Compound, Symmetry, Case, Functional, Remark, Result
FeHf2Si2, "P4/mbm, No. 127", -, PET-OMat-S (machine-learned potential), -, lowest zone-center optical phonon frequency (negative if imaginary) 20.05 cm^-1
TlAlW2O8, "P-3m1, No. 164", -, MACE-MPA-0 (machine-learned potential), -, lowest zone-center optical phonon frequency (negative if imaginary) 30.68 cm^-1
Cs3KAg2As2, Pm, -, PET-MAD-S 1.6+D3(BJ) (machine-learned potential), -, lowest zone-center optical phonon frequency (negative if imaginary) 47.54 cm^-1
Li3N, P6/mmm, -, DFT-PBEsol, -, lowest zone-center optical phonon frequency (negative if imaginary) -96.72 cm^-1
Zr3MoC4, R-3m, -, PET-MAD-S 1.6 (machine-learned potential), -, lowest zone-center optical phonon frequency (negative if imaginary) 96.83 cm^-1
Na2UO4, Pbam, +3% shear strain between [100] and [010], DFT (r2SCAN), -, lowest zone-center optical phonon frequency (negative if imaginary) 57.78 cm^-1; mean electronic dielectric constant ε∞ 3.579; isotropically averaged refractive index n(λ → ∞) 1.892
Gd2Zn2Cu, "C2/m, No. 12", -, DFT (r2SCAN), doubtful: it relaxed to a cell whose proportions differ from the given one's by over 8%, lowest zone-center optical phonon frequency (negative if imaginary) 48.02 cm^-1
Na2LiAg3C6, "R32, No. 155", -, DFT-PBEsol, -, lowest zone-center optical phonon frequency (negative if imaginary) 33.57 cm^-1; optical constant n at 193 nm 1.499; extinction coefficient at 193 nm 0.712
C4H6I2N2Zn, "Cmcm, No. 63", -, r2SCAN+D3(BJ), -, lowest zone-center optical phonon frequency (negative if imaginary) -157.3 cm^-1
C28H18N2O2, "P21/c, No. 14", -, r2SCAN+D3(BJ), -, lowest zone-center optical phonon frequency (negative if imaginary) 23.71 cm^-1
TaW4MoP6, "P3m1, No. 156", -, PET-MAD-S 1.6 (machine-learned potential), -, lowest zone-center optical phonon frequency (negative if imaginary) -38.64 cm^-1
Pt2AgCu3, P4/mmm, -, PET-OMat-S (machine-learned potential), -, lowest zone-center optical phonon frequency (negative if imaginary) 62.29 cm^-1
MgCoGa, "P4/nmm, No. 129", -, DFT (r2SCAN), -, lowest zone-center optical phonon frequency (negative if imaginary) 136.2 cm^-1
Ti6Ga2S, "Fm-3m, No. 225", -, DFT-PBEsol, -, lowest zone-center optical phonon frequency (negative if imaginary) 110.7 cm^-1
C14H10Br4FeS9, P-1, at 4 GPa, rVV10, -, lowest zone-center optical phonon frequency (negative if imaginary) 31.54 cm^-1
LaNi2Sb2, "I4/mmm, No. 139", -, DFT (r2SCAN), -, lowest zone-center optical phonon frequency (negative if imaginary) -53.38 cm^-1
CdMg7S6Se2, P3m1, -, DFT-PBEsol, -, lowest zone-center optical phonon frequency (negative if imaginary) 24.39 cm^-1
TiCo3CuAl, Amm2, -, MACE-MPA-0 (machine-learned potential), -, lowest zone-center optical phonon frequency (negative if imaginary) 86.09 cm^-1
TiNb3Ga4, "Pmm2, No. 25", -, DFT-PBEsol, -, lowest zone-center optical phonon frequency (negative if imaginary) 58.63 cm^-1
YTiCl6, "Fm-3m, No. 225", -, SevenNet-l3i5 (machine-learned potential), -, lowest zone-center optical phonon frequency (negative if imaginary) -29.69 cm^-1
YAuO2, P63/mmc, -, DFT-PBEsol, -, lowest zone-center optical phonon frequency (negative if imaginary) 23.71 cm^-1; mean electronic dielectric constant ε∞ 5.696; isotropically averaged refractive index n(λ → ∞) 2.387; extraordinary minus ordinary refractive index -0.137
MoRu2Zn, "Fm-3m, No. 225", -, MACE-MPA-0 (machine-learned potential), -, lowest zone-center optical phonon frequency (negative if imaginary) 125.3 cm^-1
Hf3NiC, Cmcm, -, PET-OMAD-S (machine-learned potential), -, lowest zone-center optical phonon frequency (negative if imaginary) 75.78 cm^-1
Fe2Co3Pd4, "C2/m, No. 12", -, EAM (force field), -, lowest zone-center optical phonon frequency (negative if imaginary) 83.68 cm^-1